{"compound": "Hg₂Zn₄TeSSe₄", "space_group": "No. 5", "method": "PBEsol", "hole mass (harmonic mean over directions) [m_e]": 0.096, "shear modulus (Hill average) [GPa]": 22.31, "Young's modulus (Hill average) [GPa]": 59.42, "highest zone-centre vibration of the computed cell [cm⁻¹]": 291.0, "energy of mixing from HgZn2SSe2 and HgZn2TeSe2 in the Imm2 structure [meV/atom]": 0.839, "Poisson's ratio (Hill average)": 0.332}
{"compound": "ZnAl₃", "space_group": "No. 65", "method": "r²SCAN+SOC", "volume [Å³/atom]": 15.6}
{"compound": "Sc₂SeP", "space_group": "No. 194", "method": "HSE06", "lowest optical phonon at the zone centre (negative if imaginary) [cm⁻¹]": 105.7}
{"compound": "Ta2WMo2C5", "space_group": "P3m1", "method": "r2SCAN", "resistivity from phonons at 300 K (in the basal plane) [μΩ cm]": 29.44, "resistivity from phonons at 300 K (along c) [μΩ cm]": 114.5, "electron-phonon coupling constant λ": 0.663, "electrons' mean free path at 300 K [nm]": 4.576}
{"compound": "Ga₃AlPSb₃", "space_group": "No. 160", "method": "MACE-MPA-0 (machine-learned potential)", "bulk modulus [GPa]": 53}
{"compound": "Rb₂Li₂SeTe", "space_group": "No. 99", "method": "PBEsol", "volume [Å³/atom]": 28.7}
{"compound": "CaMgS₂", "space_group": "No. 123", "method": "HSE06", "formation energy [eV/atom]": -1.88}
{"compound": "anatase-type TaNO", "system": "-0.75% biaxial strain in the (001) plane", "method": "PBEsol", "energy relative to the unstrained cell [meV/atom]": 1.666, "mean in-plane stress, positive in tension [GPa]": -2.705}
{"compound": "Cd2HgZnSe3S", "space_group": "Pmm2", "system": "+1.2% biaxial strain in the (001) plane", "method": "r2SCAN", "lowest optical phonon at the zone centre (negative if imaginary) [cm⁻¹]": 25.28}
{"compound": "MgZnSi₂Sb₃P", "space_group": "No. 1", "system": "+0.8% uniaxial strain along [001]", "method": "PET-MAD-S 1.6+D3(BJ) (machine-learned potential)", "volume [Å³/atom]": 25.9}
{"compound": "CsLi₂P", "space_group": "No. 166", "system": "on the lattice of CsLi2As", "method": "LDA (VWN)", "computed smallest direct gap [eV]": 0.497}
{"compound": "NbV₃Ni₂", "space_group": "No. 42", "method": "PBEsol", "elastic Debye temperature [K]": 439.3}